Calculated properties

[PBEsol] trigonal Be2CdZnSe4 (P3m1): volume = 20.8 Å³/atom